Calculated properties

- AlN, Sb at the N position, charge +2, spin 1, about Cs symmetry, nucleus: N with 4 Al at 1.87 to 1.91 Å, 2.99 Å from the atom with the most spin, mean of 2 alike: HSE06 PAW-sphere p spin population of the atom 0.080 electrons
- h-BN, B-on-N antisite defect, at the measured lattice, charge +1, spin 1/2, about C1 symmetry, nucleus: N with 3 B at 1.44 to 1.47 Å, 2.81 Å from the atom with the most spin: HSE06 (remark: the state is in doubt) PAW-sphere p spin population of the atom 0.026 electrons
- β-Ga2O3, Be-Mg pair (Be(Ga)–Mg(Ga)), charge -1, spin 1/2, on the Ga site with 4 O at a mean 1.84 Å and the Ga site with 6 O at a mean 2.00 Å, about C1 symmetry, nucleus: O with 1 Be at 1.73 Å, 1 Ga at 1.91 Å and 1 Mg at 2.17 Å, with the most spin: HSE06 PAW-sphere p spin population of the atom 0.676 electrons